Computed values

r2SCAN + Boltzmann transport gives MnP-type NiSi(010) under a thin melt-quenched SiC layer (layer of 44 atoms per nm², mean of 2 samples, 114 Å² surface cell) (remark: this method missed its lab check on pure metals; a learned potential made the layer) a non-specularity 1 − p of electron scattering (0 if specular) of 0.919, a resistivity increase due to surface scattering times film thickness, per surface, for thick films, averaged over the direction of current flow of 19.94 μΩ cm nm, a surface-scattering contribution to the resistivity–thickness product per surface, thick-film limit, current along [100] of 16.18 μΩ cm nm and a surface-scattering contribution to the resistivity–thickness product per surface, thick-film limit, current along [001] of 23.70 μΩ cm nm.
r2SCAN+rVV10 gives the reaction Si* + F* + HI(g) → SiI* + HF(g) at a top Si atom (originally bonded to 3 O and 1 F) on α-cristobalite SiO2(101), θ(F) = 4.9 nm⁻² (1.63 nm² cell) (remark: not checked against measurements) a reaction energy of ligand uptake of 0.76 eV.
r2SCAN+rVV10 gives one triplet O2 molecule in hydrogenated amorphous silicon carbonitride (SiCN:H) with 21% H (modelled as Si46N32C26H28) (at one cell's lowest site, centred 2.18 Å from the nearest atom of the undisturbed glass, closest contact O to H 2.04 Å, at rest) (remark: the glass is a bond-switching model; the search can miss sites where the gas takes an electron or reacts; for the intact gas, which may also react with the glass; the gas is partly an ion, which semilocal DFT favours; some of the gas's spin passes to the glass; another electronic state may be lower) an overall charge on the molecule by Bader partitioning of -0.53 e, a retained fraction of the free molecule's spin moment, m/m_free of 0.70, a bond length of the molecule of 1.295 Å, a max. glass-atom displacement of 0.24 Å and a glass strain energy of 0.22 eV.
rev-vdW-DF2 predicts that Al(N(CH3)2)(CH3O) adsorbed on Al-terminated Al3Ta(110) (remark: this method missed its lab check) has an E_form (ref. Al(s), CH4(g), NH3(g), H2O(g), H2(g)) of 0.26 eV.
HSE06 gives the F_O defect in amorphous InGaZnO4 (at an O site originally bonded to Ga at 1.93 Å, Zn at 1.95 Å, Ga at 1.97 Å, Fermi level at the conduction band minimum, against ½F2 and ½O2) (remark: a learned potential made the glass; not checked against measurements; one site in one model; includes a lasting rearrangement of the glass) a formation energy of the defect in the -1 charge state of 0.32 eV.
r2SCAN predicts that platinum on the germanium site in zinc-blende Ge0.5Si0.5 has a QTAIM charge of the Pt atom with the defect in the +1 charge state of -1.70 e, a QTAIM charge of the Pt atom with the defect in the 0 charge state of -1.87 e, a QTAIM charge of the Pt atom with the defect in the -1 charge state of -2.03 e and a QTAIM charge of the Pt atom with the defect in the -2 charge state of -2.28 e.
HSE06 predicts that H_O (one H on an O site) in amorphous In-Ga-Zn oxide with In:Ga:Zn = 3:2:1 (mean over 3 sites with 2 In + 2 Ga around the site) (remark: a learned potential made the glass; not checked against measurements; in r2SCAN it would probably ionise first at some sites) has an easiest single-hop barrier for conversion of metal-bound hydrogen to hydroxyl, charge state +1 of 1.20 eV and a lowest barrier for a single H hop between metal atoms, charge state +1 of 1.84 eV.
r2SCAN + Boltzmann transport predicts that MgAg2In in #225 (remark: this method missed its lab check; the lattice has imaginary phonons at 295 K in one or more functionals) has a resistivity due to electron-phonon scattering at 295 K of 6.04 μΩ·cm, a resistivity due to electron-phonon scattering at 373 K of 7.69 μΩ·cm and a resistivity due to electron-phonon scattering at 673 K of 14.0 μΩ·cm.
LAK on r2SCAN geometries predicts that an In atom (neighbours O at 2.09, 2.12 and 2.13 Å; nearest metal Zn at 2.94 Å; 2.29 Å from the defect) with the most spin in its sphere at an O vacancy holding one H (charge 0; as H on metal; the missing O was bonded to 2 In and 2 Zn; nearest metals Zn at 1.9 Å, Zn at 2.1 Å, In at 2.1 Å, In at 2.3 Å and In at 3.7 Å) in a-In–Ga–Zn–O with cation ratio In:Ga:Zn = 5:1:6 (remark: a learned potential made the glass; this form is never the stable one in HSE06) has a s-orbital spin population in the atom's PAW sphere of 0.065 electrons, a spin-up minus spin-down p occupancy of the atom's PAW sphere of 0.066 electrons and a l = 2 spin population in the atom's PAW augmentation sphere of 0.001 electrons.
ωB97M-V/SMD//B3LYP-D4 gives the aqueous cleavage of the Ge-Si bond of Ge(SiH3)(OH)2-SiH3 (a cluster model of SiGe) by HF with H3O⁺ (3 further explicit waters, etchant at 1 mol/L, its parts already together, associative path) (remark: this method missed its lab check; the change with temperature is unreliable; ωB97M-V's barriers for Ge and SiGe are far above those from measured etch rates) a ΔG‡ at 80 °C (maximum rise in G from the reactants or any prior minimum) of 169.5 kJ/mol and a decadic logarithm of the Eyring–Polanyi rate per bond in s⁻¹ at 80 °C with the pre-formed etchant complex at 1 mol dm⁻³ of -12.2.
PBEsol ΔSCF on r2SCAN geometries predicts that the oxygen-germanium pair (O_i–Ge_Al) in α-aluminum(III) oxide (charge -1, atom: O with 3 Al at 1.87 to 2.13 Å, 1 Ge at 1.88 Å and 4 O at 2.15 to 2.42 Å, part of the defect) (remark: such values missed their lab check) has an O 1s core-level shift (CLS) referenced to the ideal bulk crystal of -1.41 eV.
optB88-vdW//rev-vdW-DF2 gives the reaction AlHCl* → AlCl* + H* on Al/Ir-terminated IrAl(110) (remark: this method puts whole depositions too far uphill; a bond is so stretched that an adsorbate may be little more than its pieces) a ΔE_rxn (species adsorbed separately) of -0.15 eV.
r2SCAN+rVV10 gives m-HfO2 (P21/c) (clamped to the polar phase's (111) plane at 0% biaxial strain, in its own lowest orientation) (remark: not checked against measurements; the monoclinic phase is strongly distorted) a ⟨ε^S⟩, static relative permittivity of 24.3, a clamped out-of-plane static permittivity, long axis ≈55° and twofold axis ≈55° from the film normal, normal within its acute angle of 20.1, a mean electronic dielectric constant of 4.55, a smallest principal component of the clamped static dielectric tensor of 15.0, an intermediate principal value of the clamped static dielectric tensor of 22.2 and a highest principal component of the static clamped-strain permittivity of 35.6.
transition-state theory on HSE06-D3(BJ)//r2SCAN+rVV10 predicts that the reaction O-H* + Ru(tmm)(CO)3 → O-Ru(CO)3(tmm·H)* (Ru(tmm)(CO)3 = tricarbonyl(trimethylenemethane)ruthenium) at a full inhibitor layer of (dimethylamino)trimethylsilane (bound by SiMe3(NMe2) + H* → SiC3H9* + C2H7N; 2.7 per nm²), less one molecule per cell, on model native oxide of Mo: a-MoO3, 4.1 OH nm⁻² (1.46 nm² cell, gas at 10 Pa) (remark: not checked against measurements; from a constrained structure, not a true saddle; one patch of a glass that a learned potential made; with estimated vibrations) has a log10(k_rev/s⁻¹) at 250 °C of 6.1.
rev-vdW-DF2 gives CH3NC(CH2)N* on Al-terminated RuAl(100) (remark: this method missed its lab check) an E_f [CH4(g)/NH3(g)/H2(g) reference] of 1.91 eV.
r2SCAN+rVV10 predicts that EtI adsorbed on bare Cu(111) (coverage 1.14 per nm², intact) (remark: this method missed its lab check) has an adsorption energy E_ads (negative = exothermic) of -0.86 eV.
PBE0-D3(BJ)//ωB97X-D3(BJ) gives the WCl3 + Cl channel of gas-phase WCl4 dissociation (remark: not checked against measurements) a 0 K bond dissociation energy of 3.84 eV.
PBE0-D3(BJ)//ωB97X-D3(BJ) predicts that gaseous SiH2(OMe2) (name: (dimethyl ether)dihydridosilicon) (remark: not checked against measurements) has an IE_v of 7.51 eV, an adiabatic ionisation potential (AIP) of 6.76 eV, an adiabatic electron affinity (anion is a weakly bound complex of fragments) of 0.60 eV and an anion vertical detachment energy (anion consists of loosely bound fragments) of 1.45 eV.
r2SCAN+rVV10 predicts that lone Al atom on a substrate-free pristine 1H-MoS2 single layer (remark: not checked against measurements) has a through-plane migration barrier across the sheet from the landing site of 3.46 eV.
transition-state theory on PBE0-D3(BJ) predicts that the gas-phase reaction SnH3(OMe) → SnH2 + MeOH (remark: not checked against measurements) has a common logarithm of the unimolecular rate coefficient in the high-pressure limit (s⁻¹), 200 °C of -7.2, a common logarithm of the unimolecular rate coefficient in the high-pressure limit (s⁻¹), 300 °C of -3.5 and a common logarithm of the unimolecular rate coefficient in the high-pressure limit (s⁻¹), 400 °C of -1.0.
r2SCAN on HSE06 geometries predicts that the silicon-germanium pair (Si_i–Ge_Si) in elemental silicon (Si) (charge -1, spin 1/2, about Cs symmetry, nucleus: Si with 4 Si at 2.35 to 2.37 Å, 5.24 Å from the atom with the most spin, mean of 2 alike) (remark: probably depends on the cell's size; sensitive to the k-mesh; rough, as it's sensitive to the k-mesh; the isotropic part lacks core polarization) has an isotropic ²⁹Si hyperfine parameter A_iso of -6.03 MHz and an anisotropic ²⁹Si hyperfine constant b (A∥ = a + 2b) of -1.69 MHz.
r2SCAN+rVV10//rev-vdW-DF2 gives the reaction AlCl3* → AlCl2* + Cl* on Al/Ni-terminated NiAl(110) precovered with 7.5 Cl per nm² (0.94 nm² cell) (remark: the same calculation in rev-vdW-DF2 missed its lab check on clean surfaces' barriers; the barrier may be too high, as the path starts above the reactants' lowest state; the saddle has no imaginary mode on a rigid slab) a transition-state energy relative to that on the clean surface, both referenced to the gas phase of 1.73 eV.
r2SCAN predicts that the Σ5 (310)[001] symmetric tilt coincidence-site-lattice boundary in CsCl-type RhAl with Cu occupying the Al site (most stable site, one solute atom per 0.84 nm²) has a shortest Cu-Al distance from the solute of 2.37 Å, a shortest Cu-Rh distance from the solute of 2.59 Å and a volume of the Voronoi polyhedron around the Cu solute of 14.3 Å³.
rev-vdW-DF2 gives CH2NH* → CH2* + NH* over the Si-terminated (011) facet of IrSi (b < a < c) (remark: this method missed its lab check) an intrinsic activation energy of the surface step, from the adsorbed reactant of 1.69 eV and an apparent activation energy relative to the gas-phase reactant of 0.00 eV.